Crystal  Space group  Functional  Largest atomic moment [μB]  Magnetisation [T]  Lead of parallel spins over the best other order [meV per magnetic atom]
LiBaMn3N3  P4/nmm  r2SCAN+rVV10  3.28  0.00  -657